compound, symmetry, method, result
Y3Au4Si2, #12, r2SCAN, average net Bader charge per Y atom 1.84 e; average net Bader charge per Au atom -1.28 e; average net Bader charge per Si atom -0.20 e
KPu2I6, #162, r²SCAN+U, average net Bader charge per K atom 0.86 e; average net Bader charge per Pu atom 1.65 e; average net Bader charge per I atom -0.69 e
MnCr3(PO4)6, P1, r²SCAN+U, average net Bader charge per Mn atom 2.16 e; average net Bader charge per Cr atom 2.27 e; average net Bader charge per P atom 3.90 e; average net Bader charge per O atom -1.35 e
LaCo2GeB, #107, r2SCAN, average net Bader charge per La atom 1.48 e; average net Bader charge per Co atom -0.19 e; average net Bader charge per Ge atom -0.54 e; average net Bader charge per B atom -0.56 e